- SiCl₄ on silicon-terminated tetragonal MoSi₂(112) with a pre-existing (CH₃)₃CN coverage of 2.4 per nm², supercell area of 1.65 nm²: rev-vdW-DF2 longest chlorine-silicon bond length in the adsorbate 2.04 angstrom